First-principles data

| Crystal | System | Functional | Remark | Result |
|---|---|---|---|---|
| reaction Ru(CH2CHCHCH2)(PhEt)* → Ru(CH2CHCHCH2)* + PhEt* on Ru(10-11) | PhEt: ethylbenzene | r²SCAN+rVV10//rev-vdW-DF2 | the same calculation in rev-vdW-DF2 missed its lab check; the barrier may be too low, as DFT didn't follow the whole path; the barrier may be far too high, as the path may not begin at the reactant's lowest pose | E_a from the adsorbed reactant 0.49 eV; E_a,app (from the gas-phase reactant) -5.20 eV |
| reaction Mo((CH3)3CN)2(N(CH3)2)2* → Mo((CH3)3CN)(N(CH3)2)2* + (CH3)3CN* on Mo(110) precovered with 1.1 (CH3)3CN per nm² | periodic surface cell of 1.75 square nanometres | rev-vdW-DF2 | this method missed its lab check on clean surfaces' barriers; an adsorbed state may be short-lived; only an estimate, as no saddle converged | E_a from the adsorbed reactant 0.60 eV |